DFT results

formula, symmetry, method, result
lead magnesium selenide PbMg4Se5, #44, PET-OMat-S+D3(BJ) (machine-learned potential), Voigt–Reuss–Hill shear modulus 7.46 GPa; E_VRH 21.00 GPa; Poisson's ratio (Voigt–Reuss–Hill average) 0.407; polycrystalline longitudinal elastic wave velocity vl 3.401 km/s; vt (polycrystal) 1.345 km/s; Debye temperature (elastic) 149.1 K
Ti2WAl5, Pmm2, MACE-MPA-0 (machine-learned potential), Voigt–Reuss–Hill shear modulus 64.48 GPa; E_VRH 168.5 GPa; Poisson's ratio (Voigt–Reuss–Hill average) 0.306; polycrystalline longitudinal elastic wave velocity vl 6.465 km/s; vt (polycrystal) 3.417 km/s; Debye temperature (elastic) 455.3 K
InAl3AsSb3, Amm2, rev-vdW-DF2, Voigt–Reuss–Hill shear modulus 27.73 GPa; E_VRH 70.13 GPa; Poisson's ratio (Voigt–Reuss–Hill average) 0.265; Vickers hardness (empirical model) 4.187 GPa; polycrystalline longitudinal elastic wave velocity vl 4.431 km/s
LaYRhGe, Amm2, PET-MAD-S 1.6 (machine-learned potential), Voigt–Reuss–Hill shear modulus 30.34 GPa; E_VRH 79.95 GPa; Poisson's ratio (Voigt–Reuss–Hill average) 0.317; polycrystalline longitudinal elastic wave velocity vl 4.013 km/s; vt (polycrystal) 2.076 km/s; Debye temperature (elastic) 240.6 K
Rb2K2Na4Se3S, I4mm, SevenNet-0 (machine-learned potential), Voigt–Reuss–Hill shear modulus 8.79 GPa; E_VRH 22.85 GPa; max. Γ phonon freq. (computed cell) 193.0 cm-1; ΔH_mix relative to RbKNa2Se2 (P4mm) and RbKNa2S2 (P4mm) 2.733 meV per atom; Poisson's ratio (Voigt–Reuss–Hill average) 0.300; polycrystalline longitudinal elastic wave velocity vl 3.326 km/s
magnesium cadmium zinc sulfide MgCdZn2S4, #160, PET-MAD-S 1.6 (machine-learned potential), Voigt–Reuss–Hill shear modulus 23.23 GPa; E_VRH 62.33 GPa; elastic tensor component C11 101.8 GPa; elastic tensor component C12 46.61 GPa; elastic tensor component C13 43.41 GPa; elastic tensor component C33 119.4 GPa
MoPtS3Te, #156, rVV10, Voigt–Reuss–Hill shear modulus 24.68 GPa; E_VRH 62.70 GPa; elastic tensor component C11 128.0 GPa; elastic tensor component C12 32.36 GPa; elastic tensor component C13 23.42 GPa; elastic tensor component C33 46.48 GPa
magnesium beryllium lead phosphide MgBePb2P4, #82, PET-OMAD-S (machine-learned potential), Voigt–Reuss–Hill shear modulus 27.06 GPa; E_VRH 70.47 GPa; elastic tensor component C11 78.80 GPa; elastic tensor component C12 48.00 GPa; elastic tensor component C13 47.44 GPa; elastic tensor component C33 92.02 GPa